We ran G0W0 with the Bethe-Salpeter equation (from r²SCAN) on ZnAl4S7 (Pmn21) (remark: estimated for the indirect exciton, with the direct one at 4.65 eV) and found that its calculated optical bandgap at the G0W0/BSE level is 4.55 eV.
When Pd5BiAs (R-3) (no spin) is calculated with r²SCAN, the cell volume per atom is 17 A^3/atom.
When Sc3AsS (Pnma, #62) is calculated with r²SCAN (remark: the magnetic order is undecided), the magnetic moment is 0.1 μB/atom.
When palladium dissolved at low concentration in Hf4SiC2 (Cmcm, #63) is calculated with r²SCAN, the solution energy of Pd relative to its pure element is -0.57 eV, the palladium solution energy E_sol at saturation is 0.52 eV and the volume change per Pd solute atom is 3.4 Å³.
We ran the study of doping limits (r²SCAN, against HSE06's band edges) on GaBa4SbO8 (Cmmm, #65) and found that its n-type doping limit below the conduction band minimum is 0.92 eV and its lowest Fermi level attainable by p-type doping, referenced to the VBM is 1.51 eV.
When Co3Fe4P6O24 (P-1, #2) is calculated with r²SCAN+U, the calculated Eg^dir is 1.94 eV.
We ran r²SCAN on Sr3Ga2O6 (P21) and found that its cell volume per atom is 16 A^3/atom.
We ran r²SCAN+U on the (11-1) clinopyroxene MnCaSi2O6 surface and found that its surface energy σ is 1.0 J/m^2.